When a B_P center in zinc-blende AlP (space group F-43m, No. 216) (charge-neutral, N↑ − N↓ = 2) is calculated with r2SCAN (remark: rough, as its electronic state depends on the k-points), the B off-centering distance d_off is 0.03 Å.